First-principles data

Task: estimate the rev-vdW-DF2 result for Ba3 S2 Se2 Sr3 Te2 in P2/m, #10 (remark: doubtful: it includes the strain energy of another functional's geometry).
Answer: ΔE_mix vs. P2/m Ba₃STeSe and P2/m Sr₃STeSe 39.05 meV/atom